Computed values

PBEsol on HSE06 geometries run on monoclinic Ga2O3, In incorporated on the Ga sublattice adjacent to Fe incorporated on the Ga sublattice, charge +1, spin 2, on the Ga site with 6 O at a mean 2.00 Å and the Ga site with 6 O at a mean 2.00 Å, about C1 symmetry, nucleus: Ga with 4 O at 1.82 to 1.89 Å, 3.39 Å from the atom with the most spin (remark: the ground state is unsure) finished: nuclear quadrupole coupling constant (NQCC) of gallium-69 = 22.4 MHz, atomic spin population (Voronoi partitioning) = 0.007 electrons
PBEsol on HSE06 geometries run on InGaZnO4 in P2/m, No. 10, Rh incorporated on the Ga sublattice, Ga and Zn ordered in rows, charge 0, spin 1, about Cs symmetry, nucleus: O with 1 Rh at 2.01 Å and 3 In at 2.21 to 2.24 Å, 2.01 Å from the atom with the most spin finished: ¹⁷O Fermi contact term = -1.02 MHz, anisotropic ¹⁷O hyperfine coupling constant b (A∥ = a + 2b) = 1.40 MHz, ¹⁷O CQ = -3.19 MHz, atomic spin population (Voronoi partitioning) = 0.019 electrons